Calculated properties

Hf4IrZn3 in Pmmm | HISS | cell volume per atom: 17.7 Å³ per atom
Al5Ni4Ta in #123, +0.5% (001) biaxial strain | rMS-RPBEl | cell volume per atom: 12.9 Å³ per atom
Cu5PO4Te in P4/nmm | PBEsol | cell volume per atom: 12.8 Å³ per atom
Rb2GeClBr5 in #107 | r²SCAN | cell volume per atom: 31.9 Å³ per atom